Calculated properties

With HSE06 hybrid DFT, we obtain for Al2In2NP3 (space group Cm) (remark: doubtful: it includes the strain energy of another functional's geometry) a mixing energy relative to In4NP3 and Al4NP3 in the Cm structure of 54.41 meV per atom.

With DFT (PBEsol), we obtain for Ta2CoAl3 (space group R-3m) a C33 of 352.6 GPa, a C44 of 122.8 GPa, an unscreened plasma energy averaged over polarisation directions of 3.565 eV, an intraband plasma frequency ωp (E ∥ ab) of 3.510 eV, a c-axis unscreened plasma energy of 3.674 eV and an orientation-averaged ρλ product of 12.79 10⁻¹⁶ Ω m².

With DFT (PBEsol), we obtain for MgGa2GeN4 (space group Pmm2) (remark: doubtful) a static k value of 10.4.

With SOGGA, we obtain for Sr2CaGaN3 (space group P4/mmm) a mean atomic volume of 17.8 Å³ per atom.